| Compound | Symmetry | System | Theory | Result | measured |
|---|---|---|---|---|---|
| VS3 | P-1 | no spin | r2SCAN+rVV10 | density 3.51 g/cm³; cohesive energy 4.28 eV/atom | - |
| CsKSnS₃ | C2/m | - | r2SCAN | density 3.18 g/cm³; energy above competing phases -1 meV/atom; cohesive energy 3.38 eV/atom | - |
| V₆₄MoSi₃₁C₃₂ | P6̄m2 | - | r2SCAN | density 5.34 g/cm³; energy above competing phases 54 meV/atom; cohesive energy 5.99 eV/atom; states at Fermi level 0.52 per eV per atom | - |
| D022 TiAl3 | I4/mmm | - | r2SCAN | density 3.42 g/cm³; energy above competing phases 9 meV/atom; cohesive energy 4.30 eV/atom; states at Fermi level 0.39 per eV per atom | density = 3.3 g/cm³ |
| Na₂CuAl₇ | P4mm | - | r2SCAN+rVV10 | density 2.56 g/cm³; energy above competing phases 75 meV/atom; cohesive energy 3.24 eV/atom; states at Fermi level 0.26 per eV per atom | - |
| TiV4W | C2/m | - | r2SCAN | density 8.22 g/cm³; energy above competing phases 22 meV/atom; cohesive energy 5.24 eV/atom; states at Fermi level 0.82 per eV per atom | - |
| Zr2Sb | I4/mmm | - | r2SCAN | density 7.42 g/cm³; energy above competing phases -26 meV/atom; cohesive energy 5.39 eV/atom; states at Fermi level 0.64 per eV per atom | - |
| Ca7ZnF16 | Fm-3m | - | PBE0 | density 3.41 g/cm³; energy above competing phases 33 meV/atom | - |
| Sr₃(BO₃)P | P6₃/mmc | - | r2SCAN | density 3.84 g/cm³; energy above competing phases -44 meV/atom; cohesive energy 5.49 eV/atom | - |
| Nb₃Te₄S₂ | C2/m | - | vdW-DF3-opt2 | density 6.53 g/cm³; energy above competing phases 47 meV/atom; states at Fermi level 0.31 per eV per atom | - |
| CdBeSi₂N₄ | I4̄ | - | r2SCAN | density 4.80 g/cm³; energy above competing phases 180 meV/atom; cohesive energy 5.06 eV/atom | - |
| ordered Ga₁.₇₅Al₀.₂₅O₃ | P1̄ | - | r2SCAN+rVV10 | density 5.73 g/cm³; energy above competing phases 2 meV/atom; cohesive energy 5.26 eV/atom | - |
| Mn2Pd5In | Pbam | - | r2SCAN | density 10.14 g/cm³; energy above competing phases 1 meV/atom; cohesive energy 4.20 eV/atom; states at Fermi level 0.22 per eV per atom | - |
| MgVO3 | P-1 | - | r2SCAN | density 4.10 g/cm³; energy above competing phases 24 meV/atom; cohesive energy 5.77 eV/atom | - |
| Ca₂HfO₄ | Pbca | - | r2SCAN | density 5.58 g/cm³; energy above competing phases 37 meV/atom; cohesive energy 6.63 eV/atom | - |
| CsSm₅Te₈ | C2/m | - | r2SCAN+rVV10 | density 5.84 g/cm³; energy above competing phases 27 meV/atom | - |